Computed values

compound & space group & functional & remark & energy of mixing from Pt4AgCu5 and Pt4AgTi5 in the Pmmm structure [meV/atom] \\
\hline
Pt$_{4}$AgTi$_{4}$Cu intermetallic & Pmm2, no. 25 & r2SCAN meta-GGA & doubtful: the cell and its end members may not have kept one structure & -41.53 \\